Calculated properties

compound  space group  system  theory  remark  result
tetragonal copper fluoride CuF2  P4_2/mnm, tetragonal  -  PBEsol  doubtful  mean distance to the nearest neighbour 1.948 Å
rhombohedral indium aluminum phosphide InAl6P7  R3m, rhombohedral  under uniaxial strain of +2% in the [11-20] direction, other dimensions fixed  HSE06  -  mean distance to the nearest neighbour 2.384 Å; shortest distance from Al to its first shell of neighbours 2.360 Å; longest distance from Al to its first shell of neighbours 2.410 Å
tetragonal CsK2AsO4  I-42m, tetragonal  under uniaxial strain of +1% in the [110] direction, other dimensions fixed  HSE06  -  mean distance to the nearest neighbour 2.138 Å; shortest distance from Cs to its first shell of neighbours 3.274 Å; longest distance from Cs to its first shell of neighbours 3.368 Å
cubic Cr-Ni-In compound CrNi2In  Pm-3m, cubic  lattice parameters set to CrNi2Al values  PBEsol  -  mean distance to the nearest neighbour 2.383 Å; mean distance from the In site to its 8 nearest neighbours 2.574 Å
trigonal CdZn5Se4Te2  P31m, trigonal  +1.6% equibiaxial strain in (0001), other strain components zero  HSE06  -  mean distance to the nearest neighbour 2.542 Å; shortest distance from Se to its first shell of neighbours 2.491 Å; longest distance from Se to its first shell of neighbours 2.706 Å
tetragonal Cr-Rh compound Cr2Rh3  I4/mmm, tetragonal  +2.25% [110]/[001] shear strain  r2SCAN  -  mean distance to the nearest neighbour 2.530 Å; shortest distance from Rh to its first shell of neighbours 2.516 Å; longest distance from Rh to its first shell of neighbours 2.856 Å
orthorhombic Pb2GeHgTe4  Cmmm, orthorhombic  lattice parameters set to Pb2SnHgTe4 values  r2SCAN  -  mean distance to the nearest neighbour 3.133 Å; mean distance from the Ge site to its 6 nearest neighbours 3.113 Å
tetragonal Mn-Fe-Al compound Mn2Fe3Al  P4/mmm, tetragonal  lattice parameters set to Ti2Fe3Al values  PBEsol  -  mean distance to the nearest neighbour 2.486 Å; mean distance from the Mn site to its 14 nearest neighbours 2.658 Å